Computed values

With PBE, we obtain for a neutral Si vacancy (site 1 of 5) in SnSi5C6 in P3m1 (36-atom cell, from the pure elements) a defect formation energy of 7.1 eV.

Calculations on a C(Ge)^{0} center (next to 3 C) in trigonal Ge3C in P3m1 (carbon-rich, 36 atoms/cell) with PBE yield a defect formation energy of 4.7 eV.

Calculations on a Nb(Ta)^{0} center (3-fold site) in hexagonal tantalum niobium nitride Ta2NbN3 in P-6 (vs. pure elements, 36 atoms/cell) with PET-OMat-S (machine-learned potential) yield a defect formation energy of 0.1 eV.

Calculations on a V(Sb)^{0} center in tetragonal Al2PSb in P-4m2 (vs. pure elements, 32 atoms/cell) with SevenNet-0 (machine-learned potential) yield a defect formation energy of 2.0 eV.

With rev-vdW-DF2, we obtain for a V(S)^{0} center (site 1 of 4) in trigonal hafnium tin sulfide HfSnS4 in P3m1 (vs. pure elements, 24 atoms/cell) a defect formation energy of 1.7 eV.

With PBEsol, we obtain for a Cd(Sn)^{0} center in hexagonal Na-Cd-Sn compound Na2CdSn in P63/mmc (vs. pure elements, 32 atoms/cell) (remark: doubtful) a defect formation energy of 0.6 eV.

Calculations on an Al(V)^{0} center in tetragonal Zr-V-Al compound ZrVAl6 in P4/mmm (vs. pure elements, 32 atoms/cell) with PBE+rVV10L (remark: doubtful: it includes the strain energy of another functional's geometry) yield a defect formation energy of 0.8 eV.

Calculations on an Al(i)^{0} center in monoclinic InAlPAs in Pm (vs. pure elements, 24 atoms/cell) with optB88-vdW (remark: doubtful: it includes the strain energy of another functional's geometry) yield a defect formation energy of 3.2 eV.

Calculations on a Hf(Ti)^{0} center in monoclinic hafnium zirconium titanium nitride Hf2ZrTi2N5 in C2/m (vs. pure elements, 30 atoms/cell) with AM05 (remark: doubtful: it includes the strain energy of another functional's geometry) yield a defect formation energy of -0.4 eV.

Calculations on a V(Mo)^{0} center (site 1 of 2) in hexagonal tungsten molybdenum selenide WMo3Se8 in P-6m2 (vs. pure elements, 36 atoms/cell) with r²SCAN+D3(BJ) yield a defect formation energy of 5.7 eV.

Calculations on a Te(i)^{0} center in rhombohedral NaSbTe2 in R-3m (vs. pure elements, 28 atoms/cell) with LAK (remark: doubtful: it includes the strain energy of another functional's geometry) yield a defect formation energy of 2.5 eV.

With PET-MAD-S 1.6 (machine-learned potential), we obtain for a Zn(Cu)^{0} center in rhombohedral Cu-Zn compound CuZn in R-3m (copper-rich, 32 atoms/cell) a defect formation energy of 0.3 eV.

Calculations on a Co(i)^{0} center in orthorhombic cobalt nickel silicide CoNiSi4 in Pmmn (vs. pure elements, 24 atoms/cell) with PBE (remark: doubtful: it includes the strain energy of another functional's geometry) yield a defect formation energy of 0.5 eV.

Calculations on a V(Cu)^{0} center (next to 5 Ag, 2 Co and 5 Cu) in monoclinic Co-Ag-Cu compound CoAg2Cu in Cm (vs. pure elements, 24 atoms/cell) with PBEsol yield a defect formation energy of 1.1 eV.

Calculations on a neutral O vacancy (3-fold site) in Ag2O3 in Fdd2 (30-atom cell, Ag-rich) with PBEsol yield a defect formation energy of 1.3 eV.

With PBEsol, we obtain for a neutral Ge-on-Si antisite in Ge2SiN4 in Cc (28-atom cell, from the pure elements) a defect formation energy of 2.3 eV.

With r²SCAN, we obtain for a Sb(In)^{0} center (site 4 of 4) in monoclinic In6SbAs4P in Cm (vs. pure elements, 36 atoms/cell) (remark: doubtful: it includes the strain energy of another functional's geometry) a defect formation energy of 1.9 eV.

Calculations on a H(i)^{0} center in monoclinic magnesium zinc oxide MgZn4O5 in Cm (vs. pure elements, 30 atoms/cell) with r²SCAN yield a defect formation energy of 1.7 eV.

With r²SCAN, we obtain for a neutral O vacancy (site 2 of 4) in CdZn3O4 in P3m1 (32-atom cell, from the pure elements) a defect formation energy of 4.3 eV.

Calculations on a V(Si)^{0} center (site 2 of 3) in trigonal SiSn in P3m1 (silicon-rich, 24 atoms/cell) with SCAN (remark: doubtful: it includes the strain energy of another functional's geometry) yield a defect formation energy of 1.5 eV.

Calculations on a neutral Ta vacancy (next to 4 C and 2 N) in TaNbCN in Pmm2 (32-atom cell, from the pure elements) with r²SCAN yield a defect formation energy of 4.4 eV.

With PET-OMat-S (machine-learned potential), we obtain for a V(Cu)^{0} center (16-fold site) in cubic LuCu5 (lutetium-rich, 24 atoms/cell) a defect formation energy of 0.9 eV.

Calculations on a neutral Ag vacancy (site 2 of 2) in Ag2GeWSe6 in R3 (30-atom cell, from the pure elements) with PBEsol yield a defect formation energy of 0.7 eV.

Calculations on a V(Zn)^{0} center in tetragonal sodium zinc arsenide NaZnAs in P4/nmm (vs. pure elements, 24 atoms/cell) with PET-OMat-S (machine-learned potential) yield a defect formation energy of 1.2 eV.

Calculations on an Ir(Ru)^{0} center in hexagonal Ru-Ir compound RuIr in P-6m2 (ruthenium-rich, 36 atoms/cell) with LDA yield a defect formation energy of 0.1 eV.

With PBE, we obtain for a neutral Cu interstitial in ZnSiN2 in R3m (28-atom cell, from the pure elements) a defect formation energy of 4.9 eV.

Calculations on a V(Mo)^{0} center (site 2 of 2) in trigonal titanium molybdenum nitride TiMoN2 in P3m1 (vs. pure elements, 32 atoms/cell) with r²SCAN+rVV10 (remark: doubtful: it includes the strain energy of another functional's geometry) yield a defect formation energy of 1.1 eV.

With r²SCAN, we obtain for an O(i)^{0} center in triclinic TiVP4O14 in P1 (vs. pure elements, 40 atoms/cell) (remark: doubtful: it includes the strain energy of another functional's geometry) a defect formation energy of 2.0 eV.

With r²SCAN+D3(BJ), we obtain for a neutral As-on-P antisite (site 1 of 4) in Ga4AlP4As in Cm (30-atom cell, from the pure elements) (remark: doubtful: it includes the strain energy of another functional's geometry) a defect formation energy of 0.2 eV.

Calculations on a Cu(i)^{0} center in monoclinic In2Si2O7 in C2/m (vs. pure elements, 33 atoms/cell) with SevenNet-l3i5 (machine-learned potential) yield a defect formation energy of 2.8 eV.

With PBEsol, we obtain for a neutral Ba vacancy in BaRuNiAs2 in I-4m2 (25-atom cell, from the pure elements) a defect formation energy of 2.4 eV.

With PET-OMat-S (machine-learned potential), we obtain for a v(Nb)^{0} center (site 1 of 2) in rhombohedral hafnium niobium vanadium carbide HfNb2VC4 in R3m (vs. pure elements, 32 atoms/cell) a defect formation energy of 4.7 eV.